Calculated properties

According to HSE06 ΔSCF on r2SCAN+rVV10 geometries, a surface Hf atom (bonded to 6 O, and to N of the adsorbate; 1.2 Å below the adsorbate-free surface's top heavy atom) beside reacted SiH2(NHtBu)2 (split into C4H12NSi (on Hf and O) and C4H10N (on Hf)) on bare m-HfO2(-111) surface (adsorption density 0.76 nm⁻²) (remark: its lab check passed, but had no case like this; its calibration, in a metal, may not carry over; other products may be lower; less sure for a transition metal in a compound) has a binding energy E_b of the hafnium 4f7/2 level with respect to the vacuum level of the surface without adsorbates (calibrated to one measured line) of 21.08 eV.
According to r2SCAN ΔSCF on r2SCAN+rVV10 geometries, a Hf atom (in Br3Hf; bonded to 3 Br, and to 2 O of the surface) of the adsorbed product of the step O-H* + HfBr4 → O-HfBr3* + HBr on α-cristobalite SiO2 (101) with silanol number α_OH = 4.9 nm⁻² (single silanols) (adsorption density 0.61 nm⁻²) (remark: its lab check passed, but had no case like this; its calibration, in a metal, may not carry over; the product may have lower forms; less sure for a transition metal in a compound) has a binding energy E_b of the hafnium 4f7/2 level with respect to the vacuum level of the surface without adsorbates (calibrated to one measured line) of 23.10 eV.